Computed values

crystal & space group & functional & result \\
\hline
Ba2LuInSe5 & No. 36 & r2SCAN+rVV10 and r2SCAN & second-order elastic constant C11 90.5 GPa; second-order elastic constant C12 23.2 GPa; second-order elastic constant C13 32.3 GPa; second-order elastic constant C22 56.3 GPa; second-order elastic constant C23 28.5 GPa; second-order elastic constant C33 63.4 GPa \\
KBi(SO4)Cl2 & No. 19 & r2SCAN & second-order elastic constant C11 76.4 GPa; second-order elastic constant C12 14.3 GPa; second-order elastic constant C13 11.9 GPa; second-order elastic constant C22 28.3 GPa; second-order elastic constant C23 14.9 GPa; second-order elastic constant C33 36.1 GPa \\
SrMg2Ga2N4 & No. 8 & r2SCAN & second-order elastic constant C46 -2.0 GPa \\
La3CuSiSe7 & No. 173 & r2SCAN+rVV10 and r2SCAN & second-order elastic constant C11 103 GPa; second-order elastic constant C12 35.0 GPa; second-order elastic constant C13 41.4 GPa; second-order elastic constant C33 94.2 GPa; second-order elastic constant C44 31.2 GPa \\